Simulation summary

| formula | system | method | remark | result |
|---|---|---|---|---|
| free pair of neutral technetium and lutetium atoms | most stable electronic state found, E = 0 for the dissociated atoms | scalar-relativistic r2SCAN | not checked against measurements; r2SCAN's free Tc atom has a configuration that isn't the lowest in CCSD(T) | interaction energy (1.8 Å apart) 0.155 eV; interaction energy (2 Å apart) -2.007 eV |
| free pair of neutral iodine and osmium atoms | most stable electronic state found, E = 0 for the dissociated atoms | scalar-relativistic r2SCAN | not checked against measurements | interaction energy (0.4 Å apart) 8614.4 eV; interaction energy (0.45 Å apart) 5980.5 eV; interaction energy (0.5 Å apart) 4298.5 eV; interaction energy (0.6 Å apart) 2383.0 eV; interaction energy (0.7 Å apart) 1373.4 eV; interaction energy (0.8 Å apart) 815.0 eV |
| free pair of neutral argon and palladium atoms | most stable electronic state found, E = 0 for the dissociated atoms | scalar-relativistic CCSD(T) | not checked against measurements | interaction energy (1.3 Å apart) 30.97 eV; interaction energy (1.4 Å apart) 20.08 eV; interaction energy (1.5 Å apart) 12.84 eV; interaction energy (1.6 Å apart) 8.044 eV; interaction energy (1.8 Å apart) 2.906 eV; interaction energy (2 Å apart) 0.870 eV |
| free pair of neutral tin and lanthanum atoms | most stable electronic state found, E = 0 for the dissociated atoms | scalar-relativistic PBE0 | not checked against measurements | interaction energy (2.4 Å apart) -1.268 eV; interaction energy (2.6 Å apart) -2.007 eV |
| free pair of neutral niobium and rhodium atoms | most stable electronic state found, E = 0 for the dissociated atoms | scalar-relativistic MP2 | not checked against measurements | interaction energy (1 Å apart) 180.4 eV; interaction energy (1.1 Å apart) 106.5 eV; interaction energy (1.2 Å apart) 62.31 eV; interaction energy (1.3 Å apart) 34.58 eV |
| an isolated pair of neutral H and Rb atoms | lowest electronic state found, relative to the separate atoms | scalar-relativistic ωB97M-V | not checked against measurements | interaction energy (1.2 Å apart) 5.632 eV; interaction energy (1.3 Å apart) 3.662 eV; interaction energy (1.4 Å apart) 2.167 eV; interaction energy (1.5 Å apart) 1.023 eV; interaction energy (1.6 Å apart) 0.149 eV; interaction energy (1.8 Å apart) -1.004 eV |
| free pair of neutral aluminum and copper atoms | most stable electronic state found, E = 0 for the dissociated atoms | scalar-relativistic LDA | not checked against measurements | interaction energy (0.2 Å apart) 7187.8 eV; interaction energy (0.25 Å apart) 4564.6 eV; interaction energy (0.3 Å apart) 2978.4 eV; interaction energy (0.35 Å apart) 2013.4 eV; interaction energy (0.4 Å apart) 1403.5 eV; interaction energy (0.45 Å apart) 1004.1 eV |
| free pair of neutral helium and titanium atoms | most stable electronic state found, E = 0 for the dissociated atoms | scalar-relativistic PBE0 | not checked against measurements | interaction energy (0.6 Å apart) 76.30 eV; interaction energy (0.7 Å apart) 48.21 eV; interaction energy (0.8 Å apart) 31.55 eV; interaction energy (0.9 Å apart) 20.76 eV; interaction energy (1 Å apart) 13.55 eV; interaction energy (1.1 Å apart) 8.764 eV |
| free pair of neutral sulfur and krypton atoms | most stable electronic state found, E = 0 for the dissociated atoms | scalar-relativistic LDA | not checked against measurements | interaction energy (1.8 Å apart) 2.589 eV; interaction energy (2 Å apart) 0.763 eV; interaction energy (2.2 Å apart) 0.252 eV; interaction energy (2.4 Å apart) 0.279 eV; interaction energy (2.6 Å apart) 0.071 eV; interaction energy (2.8 Å apart) -0.081 eV |
| free pair of neutral lutetium and iridium atoms | most stable electronic state found, E = 0 for the dissociated atoms | scalar-relativistic Hartree-Fock | not checked against measurements; lacks spin-orbit coupling, which matters here | interaction energy (1.1 Å apart) 162.9 eV; interaction energy (1.2 Å apart) 99.27 eV; interaction energy (1.3 Å apart) 60.45 eV; interaction energy (1.4 Å apart) 36.41 eV; interaction energy (1.5 Å apart) 21.53 eV; interaction energy (1.6 Å apart) 12.43 eV |
| free pair of neutral manganese and arsenic atoms | most stable electronic state found, E = 0 for the dissociated atoms | scalar-relativistic r2SCAN | not checked against measurements | interaction energy (0.6 Å apart) 729.9 eV; interaction energy (0.7 Å apart) 439.8 eV; interaction energy (0.8 Å apart) 270.6 eV; interaction energy (0.9 Å apart) 166.9 eV; interaction energy (1 Å apart) 103.6 eV; interaction energy (1.1 Å apart) 64.90 eV |
| free pair of neutral cesium and lanthanum atoms | most stable electronic state found, E = 0 for the dissociated atoms | scalar-relativistic ωB97M-V | not checked against measurements | interaction energy (2.4 Å apart) 2.587 eV; interaction energy (2.6 Å apart) 0.929 eV; interaction energy (2.8 Å apart) 0.135 eV; interaction energy (3 Å apart) -0.236 eV; interaction energy (3.25 Å apart) -0.448 eV |
| free pair of neutral hydrogen and silicon atoms | most stable electronic state found, E = 0 for the dissociated atoms | scalar-relativistic CCSD(T) | not checked against measurements | interaction energy (1.2 Å apart) -1.857 eV |
| free pair of neutral tin and lead atoms | most stable electronic state found, E = 0 for the dissociated atoms | scalar-relativistic PBE0 | not checked against measurements; lacks spin-orbit coupling, which matters here | interaction energy (1.2 Å apart) 145.2 eV; interaction energy (1.3 Å apart) 93.51 eV; interaction energy (1.4 Å apart) 60.51 eV; interaction energy (1.5 Å apart) 39.21 eV; interaction energy (1.6 Å apart) 25.28 eV; interaction energy (1.8 Å apart) 9.967 eV |
| free pair of neutral lithium and chlorine atoms | most stable electronic state found, E = 0 for the dissociated atoms | scalar-relativistic LDA | not checked against measurements | interaction energy (1.2 Å apart) 5.477 eV; interaction energy (1.3 Å apart) 1.619 eV; interaction energy (1.4 Å apart) -1.023 eV; interaction energy (1.5 Å apart) -2.781 eV |
| free pair of neutral nitrogen and silver atoms | most stable electronic state found, E = 0 for the dissociated atoms | scalar-relativistic ωB97M-V | not checked against measurements | interaction energy (0.45 Å apart) 916.9 eV; interaction energy (0.5 Å apart) 681.0 eV; interaction energy (0.6 Å apart) 373.7 eV; interaction energy (0.7 Å apart) 208.3 eV; interaction energy (0.8 Å apart) 120.4 eV; interaction energy (0.9 Å apart) 72.04 eV |
| free pair of neutral cobalt and tungsten atoms | most stable electronic state found, E = 0 for the dissociated atoms | scalar-relativistic PBE0 | not checked against measurements; lacks spin-orbit coupling, which matters here | interaction energy (1 Å apart) 129.0 eV; interaction energy (1.1 Å apart) 75.40 eV; interaction energy (1.2 Å apart) 43.48 eV; interaction energy (1.3 Å apart) 24.49 eV; interaction energy (1.4 Å apart) 13.37 eV; interaction energy (1.5 Å apart) 6.970 eV |
| free pair of neutral yttrium and lanthanum atoms | most stable electronic state found, E = 0 for the dissociated atoms | scalar-relativistic ωB97M-V | not checked against measurements | interaction energy (1.4 Å apart) 56.49 eV; interaction energy (1.5 Å apart) 37.94 eV; interaction energy (1.6 Å apart) 25.37 eV; interaction energy (1.8 Å apart) 10.72 eV; interaction energy (2 Å apart) 3.325 eV; interaction energy (2.2 Å apart) 0.112 eV |
| free pair of neutral neon and iron atoms | most stable electronic state found, E = 0 for the dissociated atoms | scalar-relativistic r2SCAN | not checked against measurements | interaction energy (2.8 Å apart) 0.044 eV |
| free pair of neutral magnesium and tantalum atoms | most stable electronic state found, E = 0 for the dissociated atoms | scalar-relativistic LDA | not checked against measurements | interaction energy (0.6 Å apart) 686.1 eV; interaction energy (0.7 Å apart) 396.0 eV; interaction energy (0.8 Å apart) 244.4 eV |
| free pair of neutral aluminum and cobalt atoms | most stable electronic state found, E = 0 for the dissociated atoms | scalar-relativistic PBE0 | not checked against measurements | interaction energy (0.15 Å apart) 11778.3 eV; interaction energy (0.2 Å apart) 6739.2 eV; interaction energy (0.25 Å apart) 4303.6 eV; interaction energy (0.3 Å apart) 2824.6 eV; interaction energy (0.35 Å apart) 1900.6 eV; interaction energy (0.4 Å apart) 1323.2 eV |
| free pair of neutral silicon and antimony atoms | most stable electronic state found, E = 0 for the dissociated atoms | scalar-relativistic PBE0 | not checked against measurements | interaction energy (0.25 Å apart) 7647.5 eV; interaction energy (0.3 Å apart) 5099.5 eV; interaction energy (0.35 Å apart) 3539.3 eV; interaction energy (0.45 Å apart) 1801.0 eV; interaction energy (0.5 Å apart) 1334.2 eV; interaction energy (0.6 Å apart) 787.2 eV |
| an isolated pair of neutral Rb and Cd atoms | lowest electronic state found, relative to the separate atoms | scalar-relativistic LDA | not checked against measurements | interaction energy (2.2 Å apart) 3.180 eV; interaction energy (2.4 Å apart) 1.735 eV; interaction energy (2.6 Å apart) 0.881 eV; interaction energy (2.8 Å apart) 0.371 eV; interaction energy (3 Å apart) 0.072 eV; interaction energy (3.25 Å apart) -0.122 eV |
| free pair of neutral oxygen and cadmium atoms | most stable electronic state found, E = 0 for the dissociated atoms | scalar-relativistic r2SCAN | not checked against measurements | interaction energy (0.5 Å apart) 779.5 eV; interaction energy (0.6 Å apart) 427.8 eV; interaction energy (0.7 Å apart) 244.9 eV; interaction energy (0.8 Å apart) 146.0 eV; interaction energy (0.9 Å apart) 89.12 eV; interaction energy (1 Å apart) 54.71 eV |